We ran HSE06 on interstitial K in ZnTe [F-43m] (with the pure elements as reservoirs) (remark: a lower state may be missing; not checked against measurements) and found that its ΔHf (EF = E_VBM + Eg/2) is 1.21 eV, its favored charge state for the Fermi level at the gap center is 1 e and its formation energy E_f of the defect with charge +1 for a Fermi level at the top of the valence band is 0.05 eV.
We ran HSE06 on B incorporated on the O sublattice (B_O) in zircon (ZrSiO4) (chemical potentials referenced to the elemental phases) (remark: not checked against measurements) and found that its ΔHf (EF = E_VBM + Eg/2) is 7.00 eV, its favored charge state for the Fermi level at the gap center is 3 e, its formation energy E_f of the defect with charge +3 for a Fermi level at the top of the valence band is -2.68 eV, its formation energy E_f of the defect with charge +2 for a Fermi level at the top of the valence band is 1.03 eV, its formation energy E_f of the defect with charge +1 for a Fermi level at the top of the valence band is 4.82 eV and its formation energy E_f of the defect with charge -1 for a Fermi level at the top of the valence band is 14.14 eV.